First-principles data

Calculations on H2S adsorbed on Pt(111), with a quarter layer of O in fcc hollows (2×2) (coverage 0.94 per nm², intact) with rev-vdW-DF2 (remark: not checked against measurements) yield an adsorbate binding energy E_b (more negative = stronger binding) of -1.10 eV.